Within rev-vdW-DF2, the reaction Ir(Cp)* + O* → Ir* + cyclo[CH(O)CHCHCHCH]* on Ir(211) (remark: the saddle is only one stage's, and another may be higher; a much lower path may exist; DFT didn't follow the whole path) is found to have a transition-state Ir–C bond length for the bond being broken of 2.15 angstrom, a TS C···O distance (bond formation) of 2.11 angstrom, an imaginary frequency of the transition state (magnitude, rigid slab) of 289 cm⁻¹, a net Bader charge on the adsorbate in the activated complex of -0.44 e and a change in forward activation energy on including zero-point energy of -0.04 eV.